Calculated properties

Calculations on MnBeZn2O4 (I-42m, tetragonal) (-0.8% [110] uniaxial strain) with DFT (r2SCAN) (remark: without LO-TO splitting) yield a highest Γ-point phonon frequency of 668 cm-1.